{"compound": "wurtzite AlN", "space_group": "P63mc", "system": "Ca on Al's site next to Zr on Al's site, charge -1, spin 1/2, about Cs symmetry, nucleus: N with 2 Al at 1.81 Å, 1 Zr at 2.09 Å and 1 Ca at 2.21 Å, 2.09 Å from the atom with the most spin", "method": "HSE06", "a_iso(¹⁴N) [MHz]": -0.95, "nitrogen-14 anisotropic hyperfine parameter (A∥ − a)/2 [MHz]": 1.78, "quadrupolar coupling constant CQ for nitrogen-14 [MHz]": -1.08, "η": 0.69, "net spin within the atom's Voronoi cell [electrons]": 0.050, "site-projected net spin of p character (PAW sphere) [electrons]": 0.012}